Calculated properties

- unterminated a-InGaZnO4 slab, etch step CH2F2(g) → CH2F (on 1 O) + F (on 2 Zn) (CH2F2 breaking its C-F bond), 1.16 nm² surface cell: transition-state theory on rev-vdW-DF2//r²SCAN+rVV10 (remark: not checked against measurements; one patch of a glass that a learned potential made) log10 of the rate of crossing the barrier in s⁻¹ (from the gas at 1 Torr, per free site, 25 °C) -10.3, log10 of the rate of crossing the barrier in s⁻¹ (from the gas at 1 Torr, per free site, 250 °C) -5.2, log10 of the rate of crossing the barrier in s⁻¹ (from the gas at 1 Torr, per free site, 600 °C) -2.2, log10 of the rate constant of crossing the barrier in s⁻¹ (from the adsorbed state, 25 °C) -9.6, log10 of the rate constant of crossing the barrier in s⁻¹ (from the adsorbed state, 250 °C) -0.1, log10 of the rate constant of crossing the barrier in s⁻¹ (from the adsorbed state, 600 °C) 5.0
- Zn–NiPr2 bond cleavage in gas-phase Zn(NiPr2): PBE0-D3(BJ)//ωB97X-D3(BJ) (remark: not checked against measurements) bond dissociation energy at 0 K 0.47 eV
- surface dissociation step CH2NH2* + * → CH2NH* + H* on Al/Sc-terminated Al3Sc(111): r²SCAN+rVV10//rev-vdW-DF2 (remark: the same calculation in rev-vdW-DF2 missed its lab check) activation barrier from the adsorbed reactant 1.08 eV
- amorphous In-Ga-Zn-O (In:Ga:Zn = 3:1:1), defects: none: r²SCAN (remark: such values missed their lab check; a learned potential made the glass) mean size of the quadrupole coupling C_Q of ⁶⁷Zn (highest of 4 quenched samples) 25.2 MHz, scatter (1σ) of the mean size of the quadrupole coupling C_Q of ⁶⁷Zn (over 4 quenched samples) 2.7 MHz, mean size of the quadrupole coupling C_Q of ⁷¹Ga (mean over 4 quenched samples) 17.4 MHz, mean size of the quadrupole coupling C_Q of ⁷¹Ga (lowest of 4 quenched samples) 15.7 MHz, mean size of the quadrupole coupling C_Q of ⁷¹Ga (highest of 4 quenched samples) 19.9 MHz, scatter (1σ) of the mean size of the quadrupole coupling C_Q of ⁷¹Ga (over 4 quenched samples) 1.8 MHz
- additional Co atom in carbon-doped oxide (SiCOH) with one methyl per Si atom, average of the lowest-energy sites of the cells: r²SCAN+rVV10 on r²SCAN geometries (remark: not checked against measurements; the glass is a bond-switching model) transition level above valence band (+2/+1) 1.13 eV, transition level above valence band (+1/0) 3.54 eV, transition level above valence band (0/-1) 4.50 eV
- the Σ9 (110) twist grain boundary in bcc Mo: r²SCAN + Landauer transport (remark: this method missed its lab check) specific resistance 1.06 fΩ m², mean electron reflection probability 55.2 %, Landauer conductance per area 0.5192 ×10¹⁵ S/m²
- Al2SiO5 glass, one H2O molecule, one amorphous cell, at the diffusion path's bottleneck, nearest atom 1.8 Å from its center in the gas-free matrix, minimum penetrant–matrix distance H–O 1.56 Å: r²SCAN+rVV10 (remark: a learned potential made the glass; bonds of the glass change; for the intact gas, which may also react with the glass) length of the hop over the barrier 1.2 Å, largest net move of an atom of the glass in the hop over the barrier 1.1 Å, barrier of that single hop from its shallower side (at coarser settings) 0.19 eV, barrier of that single hop from its deeper side (at coarser settings) 1.39 eV
- Si0.5Ge0.5(100)-(2×1) with the dangling bond of each dimer atom saturated by one Cl, reaction SiH2Cl2 → SiH2Cl* + Cl* (opening one of the surface's Si-Ge bonds), 1.22 nm² supercell: optB88-vdW//r²SCAN+rVV10 (remark: not checked against measurements; one random arrangement of the alloy) reaction energy (from the separated reactants to the adsorbed products) 1.04 eV
- *CH2N → *HCN + *H over Ni(111): rev-vdW-DF2 (remark: this method missed its lab check) activation barrier from the adsorbed reactant 0.87 eV
- CaNi2Si2 (I4/mmm): PBEsol + Boltzmann transport (remark: the same calculation in r2SCAN missed its lab check) phonon-limited resistivity at 373 K (along a) 16.8 μΩ cm, phonon-limited resistivity at 373 K (along c) 15.0 μΩ cm, phonon-limited resistivity at 373 K (averaged over directions) 16.2 μΩ cm
- reaction Ru(Me-amd)2* → Ru(CH3NC(CH3)NCH2)(Me-amd)* + H* on Ru(10-11), Me-amd: N,N'-dimethylacetamidinate: RPBE//rev-vdW-DF2 (remark: this method puts whole depositions too far uphill) reaction energy (each species adsorbed separately) -0.21 eV
- H2O on W(110) precovered with 0.5 ML O in threefold hollow sites, (2×1) cell, associative (non-dissociative) adsorption at 0.88 nm⁻²: r²SCAN+rVV10 (remark: not checked against measurements) adsorption energy (negative if bound) -0.74 eV